Calculated properties

DFT-r2SCAN predicts that the sodium–aluminum complex (Na_Zn–Al_Zn) in zincblende zinc sulphide (charge 0, atom: S with 1 Al at 2.22 Å, 2 Zn at 2.34 Å and 1 Na at 2.58 Å, 2.2 Å from the defect) has a ground-state partial charge on sulfur from Bader analysis of -1.26 e and a Δq_Bader(S) relative to the pristine bulk of -0.32 e.